First-principles data

bare platinum(111), reaction Ru(tmm)(CO)3 → C7H5O3Ru* + H* (by C-H scission; Ru(tmm)(CO)3 = tricarbonyl(trimethylenemethane)ruthenium) at a full inhibitor layer of acetic acid (bound by AcOH → C2H3O2* + ½ H2; 7.2 per nm²), 1.67 nm² cell by rev-vdW-DF2//r2SCAN+rVV10 (remark: not checked against measurements; a structure isn't fully relaxed; an inhibitor lifts off the surface, over an unknown barrier; from a constrained structure, not a true saddle; includes a rearrangement of the surface; other bonds change too; the inhibitors move aside, over an unknown barrier) => apparent barrier (transition state vs. separated reactants) 3.61 eV, surface reaction barrier starting from the adsorbed state 3.89 eV, shift of the transition-state energy by the inhibitor, inhibited less uninhibited surface, each at its best site 5.94 eV
bare TiN(100) surface, reaction Mo(CO)6 → Mo(CO)5* + CO* at a full inhibitor layer of butanal (bound by butanal → C4H7O* + ½ H2; 5.6 per nm²), less one molecule per cell,, 1.78 nm² cell by optB88-vdW//r2SCAN+rVV10 (remark: not checked against measurements; other bonds change too; the inhibitors move aside, over an unknown barrier) => apparent barrier (transition state vs. separated reactants) 1.15 eV, surface reaction barrier starting from the adsorbed state 1.81 eV, shift of the transition-state energy by the inhibitor, inhibited less uninhibited surface, each at its best site 1.97 eV, reaction energy before product desorption, relative to the separated reactants 0.44 eV
amorphous SiO2 with 4.1 OH per nm², reaction O-H* + Ru(EtCp)2 → O-Ru(EtCp)* + EtCpH (Ru(EtCp)2 = bis(ethylcyclopentadienyl)ruthenium) at a full inhibitor layer of (dimethylamino)dimethyl(3,3,3-trifluoropropyl)silane (bound by SiMe2(C2H4CF3)(NMe2) + H* → SiC5H10F3* + C2H7N; 2.1 per nm²), 1.45 nm² cell by rev-vdW-DF2//r2SCAN+rVV10 (remark: not checked against measurements; an unconfirmed saddle; one patch of a glass that a learned potential made; the slab has a lower form) => apparent barrier (transition state vs. separated reactants) 2.19 eV, surface reaction barrier starting from the adsorbed state 2.87 eV
aminated monoclinic HfO2(001), with 3.8 bridging NH2 and 3.8 bridging OH per nm², reaction O-H* + HfCl4 → O-HfCl3* + HCl at a full inhibitor layer of aniline (bound by aniline + NH2* → C6H6N* + NH3; 3.8 per nm²), 1.06 nm² cell by HSE06-D3(BJ)//r2SCAN+rVV10 (remark: not checked against measurements; from a constrained structure, not a true saddle; the slab has a lower form; the true top may be higher) => apparent barrier (transition state vs. separated reactants) 1.39 eV, surface reaction barrier starting from the adsorbed state 2.29 eV, shift of the transition-state energy by the inhibitor, inhibited less uninhibited surface, each at its best site 2.86 eV
bare tungsten(110), reaction [C4H9S]* + MoO2Cl2 → Cl* + [C4H9S]MoO2Cl at a full inhibitor layer of butanethiol (bound by BuSH → C4H9S* + ½ H2; 6.1 per nm²), less one molecule per cell,, 1.48 nm² cell by r2SCAN+rVV10 (remark: not checked against measurements; the reference layer relaxed to a lower form; the top may be a constrained point on the way into the layer) => apparent barrier (transition state vs. separated reactants) -0.52 eV
a-Si$_{3}$N$_{4}$ with 4.3 NH$_{2}$/nm² and 4.3 NH/nm², reaction Si(NCO)4 → SiC4N4O4* (in which the surface's Si-N bond parts), 1.16 nm² cell by ωB97M-V//r2SCAN+rVV10 (remark: r2SCAN+rVV10 missed its lab check on barriers; its edge-sharing tetrahedra may be unusually reactive; one patch of a glass that a learned potential made; the reference surface relaxed to a lower form; the slab has a lower form; the surface rearranged as it relaxed) => apparent barrier (transition state vs. separated reactants) -0.19 eV
bare Ru(0001), reaction Ru(EtCp)2 → C14H17Ru* + H* (by C-H scission; Ru(EtCp)2 = bis(ethylcyclopentadienyl)ruthenium) at a full inhibitor layer of (diethylamino)trimethylsilane (bound by SiMe3(NEt2) → SiC7H18N* + ½ H2; 1.9 per nm²), less one molecule per cell,, 1.57 nm² cell by rev-vdW-DF2//r2SCAN+rVV10 (remark: not checked against measurements; an unconfirmed saddle; the inhibitors move aside, over an unknown barrier) => apparent barrier (transition state vs. separated reactants) -1.29 eV, surface reaction barrier starting from the adsorbed state 0.82 eV, shift of the transition-state energy by the inhibitor, inhibited less uninhibited surface, each at its best site 0.54 eV
amorphous Al$_{2}$O$_{3}$ with 7.2 OH/nm², reaction O-[C4H11Si]* + MoO2Cl2 → O-MoOCl2(O[C4H11Si])* at a full inhibitor layer of butylsilane (bound by SiH3(nBu) + H* → SiC4H11* + H2; 2.7 per nm²), 1.11 nm² cell by rev-vdW-DF2//r2SCAN+rVV10 (remark: not checked against measurements; from a constrained structure, not a true saddle; one patch of a glass that a learned potential made; the slab has a lower form) => apparent barrier (transition state vs. separated reactants) 0.21 eV, surface reaction barrier starting from the adsorbed state 0.83 eV
bare copper(110), reaction Ru(tmm)(CO)3 → Ru(CO)3* + tmm* (Ru(tmm)(CO)3 = tricarbonyl(trimethylenemethane)ruthenium) at a full inhibitor layer of aniline (bound by aniline → C6H6N* + ½ H2; 3.7 per nm²), 1.08 nm² cell by r2SCAN+rVV10 (remark: not checked against measurements; a surface atom is drawn up, over an unknown barrier; from a constrained structure, not a true saddle) => apparent barrier (transition state vs. separated reactants) 3.94 eV, surface reaction barrier starting from the adsorbed state 4.59 eV, shift of the transition-state energy by the inhibitor, inhibited less uninhibited surface, each at its best site 6.44 eV